Calculations on MgCu2SiS2TeSe (space group Cc) with r2SCAN yield a formation energy of -0.5 eV/atom.
With HISS, we obtain for Cu2CoAl4 (space group P4/mmm) a density of states within about 0.2 eV of the Fermi level of 0.241 states/eV per atom, a shear modulus (Hill average) of 75.03 GPa, a Young's modulus (Hill average) of 189.6 GPa, an elastic constant C11 of 269.3 GPa, an elastic constant C12 of 39.37 GPa and an elastic constant C13 of 90.51 GPa.
With r2SCAN, we obtain for rhombohedral Sc$_{6}$TeO$_{12}$ (space group R$\bar{3}$) a theoretical smallest direct gap of 4.265 eV.
With PBEsol, we obtain for RbK2Cu3Bi2 (space group R-3m) a mean electron effective mass of 0.29 m_e.